| formula | symmetry | case | method | remark | result |
|---|---|---|---|---|---|
| InGaO$_{2}$(11$\bar{2}$0) slab | R$\bar{3}$m | 4.5 Å film | DFT-PBEsol | - | surface energy 1.30 J/m2 |
| Ga$_{3}$Al$_{2}$P$_{4}$Sb(010) slab | Imm2 | 7.9 Å film | sX-LDA | - | theoretical smallest direct gap 1.224 eV |
| fergusonite YNbO$_{4}$ | C2/c | gallium dopant on a niobium site, 1 in 4 | hybrid DFT (HSE06) | - | lattice constant a 7.073 Å; lattice constant b 10.99 Å; lattice constant c 5.094 Å; mean distance from the doped site to its 4 nearest neighbours 1.882 Å; change in volume per atom 0.250 % |
| Au$_{8}$CuSn$_{2}$ | Immm | - | DFT (r2SCAN) | - | lattice constant a 4.263 Å; lattice constant b 7.603 Å; lattice constant c 12.87 Å |
| Ir3Cu4Al3 | P2/m | (100) surface, 22.5 Å film | hybrid DFT (HSE06) | doubtful: the cells may differ in a second way, such as a distortion that only some of them made, so their differences needn't come from the stated change | density of states within about 0.2 eV of the Fermi level 0.343 states/eV per atom |
| Pd5Se | C2/m | (010) surface, 6.5 Å film | vdW-DF2 | - | density of states within about 0.2 eV of the Fermi level 0.888 states/eV per atom |
| SnGe$_{2}$Te$_{3}$ | Cm | neutral vacancy on the tellurium sublattice (site 1 of 6), 36-atom cell | DFT (r2SCAN) | - | mean outward shift of the defect site's first shell of neighbours -0.642 Å; largest shift of a host atom 3.566 Å |
| NiCu$_{2}$Si | I$\bar{4}$m2 | - | DFT (r2SCAN) | - | density of states within about 0.4 eV of the Fermi level 0.409 states/eV per atom |
| AgSbGa$_{2}$S$_{5}$ | P3m1 | 2D form, 2 layers | PET-OMat-S+D3(BJ) (machine-learned potential) | - | cleavage energy 0.30 J/m2 |
| Zr$_{4}$Ag$_{3}$(100) slab | I4/mmm | 6.7 Å film | DFT-PBEsol | - | surface energy 1.80 J/m2 |
| ZrNbMo$_{2}$Cr$_{4}$C$_{4}$ | I4mm | - | OFR2 | doubtful: it includes the strain energy of another functional's geometry | energy of mixing from NbMoCr2C2 and ZrMoCr2C2 in the P4mm structure -0.751 meV/atom |
| InBP$_{2}$ | P3m1 | - | DFT (r2SCAN) | - | formation energy 0.07 eV/atom |
| WMoSe2Te2 | C2/m | - | rev-vdW-DF2 | - | hole mass (harmonic mean over directions) 1.205 m_e |
| MnBiAsO$_{5}$ | P$\bar{1}$ | nickel dopant on a manganese site, 1 in 4 | hybrid DFT (HSE06) | - | theoretical widest gap near the Fermi level 3.701 eV; theoretical gap between filled and empty levels 3.701 eV; net spin moment of the cell 3 μB; largest spin moment on one atom 4.404 μB |
| TlPbBr3 | Cmcm | (100) surface, 8.7 Å film | DFT (r2SCAN) | - | ionization potential 6.30 eV |
| ScV$_{2}$Ga$_{4}$(101) slab | I4/mmm | 16.0 Å film | DFT (r2SCAN) | - | work function 4.71 eV |
| LaTiGe | P4/nmm | (100) surface, 4.1 Å film | PBEsol+DMFT | - | theoretical band gap 0.00 eV |
| HfIrCu$_{4}$ | F$\bar{4}$3m | cobalt dopant on an iridium site, 1 in 4 | DFT (LDA) | - | substitution energy 1.27 eV |
| ScZn$_{2}$BiO$_{6}$ | R3 | neutral vacancy on the scandium sublattice, 40-atom cell | hybrid DFT (HSE06) | - | theoretical widest gap near the Fermi level 1.312 eV; theoretical gap between filled and empty levels 0.323 eV; net spin moment of the cell 3 μB; largest spin moment on one atom 0.469 μB |
| La$_{5}$Ir$_{2}$O$_{12}$ | C2/m | tin dopant on an iridium site, 1 in 4 | hybrid DFT (HSE06) | - | substitution energy -2.77 eV |
| Ga$_{7}$AlN$_{5}$As$_{3}$ | P1 | cadmium dopant on a gallium site (site 7 of 7), 1 in 14 | DFT (r2SCAN) | doubtful | substitution energy -0.32 eV |
| Ti2MnTe6 | C2/m | sheet, 1 layer | rVV10 | - | magnetic moment 0.29 μB/atom |
| MgHfN$_{2}$ | I4$_{1}$/amd | gold dopant on a magnesium site, 1 in 8 | DFT-PBEsol | - | substitution energy 5.22 eV |
| Cu$_{2}$SnBr$_{6}$ | R$\bar{3}$ | 2D form, 4 layers | TM | - | ionization potential 5.77 eV |
| Ti$_{3}$Ir$_{2}$Sn$_{3}$ | P$\bar{6}$2m | scandium dopant on a titanium site, 1 in 9 | DFT (r2SCAN) | - | substitution energy -0.54 eV |
| Hf$_{3}$Ti$_{2}$W$_{3}$C$_{4}$ | P3m1 | - | r2SCAN+SOC | - | density of states within about 0.4 eV of the Fermi level 0.716 states/eV per atom |
| Rh3Co4 | R-3m | (11-20) surface, 3.9 Å film | DFT (r2SCAN) | - | mean distance to the nearest neighbour 2.400 Å; distance between the film's outermost nuclei 2.601 Å; shortest distance between two atoms 2.210 Å |
| RhCu$_{4}$Al$_{5}$(101) slab | P4/m | 10.9 Å film | DFT-PBEsol | - | work function 4.43 eV |
| Ga$_{2}$BP$_{3}$ | P3m1 | neutral vacancy on the gallium sublattice (site 4 of 4), 48-atom cell | PBEsol+SOC | doubtful | net spin moment of the cell 0.988 μB |
| ZrNbGa(100) slab | I4/mmm | 3.8 Å film | HSE12s | doubtful: it includes the strain energy of another functional's geometry | surface energy 2.21 J/m2 |
| Cs$_{2}$KRbMg$_{2}$Cd$_{2}$Sb$_{4}$ | Fmm2 | - | hybrid DFT (HSE06) | - | formation energy -0.58 eV/atom |
| CaP | P-62m | - | DFT (r2SCAN) | - | onset of strong absorption (10 per μm) 2.085 eV; reflectance at 589 nm 32.77 %; refractive index at 589 nm 3.594; extinction coefficient at 589 nm 0.528; refractive index at 193 nm 1.341; extinction coefficient at 193 nm 1.795 |